[r2SCAN] Bi₃InRh₄Sr₂ (P4̄m2, tetragonal): Bi 6s orbital occupancy per atom = 1.7, bismuth 6s band centre (filled states only, Fermi level at zero) = -11.59 eV, Bi 6p orbital occupancy per atom = 3.5, bismuth 6p band centre (filled states only, Fermi level at zero) = -3.47 eV
[r2SCAN] GaRh₂Sc (Fm3̄m, cubic): Sc 3d orbital occupancy per atom = 1.8, scandium 3d band centre (filled states only, Fermi level at zero) = -3.03 eV, Rh 4d orbital occupancy per atom = 8.4, rhodium 4d band centre (filled states only, Fermi level at zero) = -3.00 eV, Ga 4s orbital occupancy per atom = 1.2, gallium 4s band centre (filled states only, Fermi level at zero) = -7.42 eV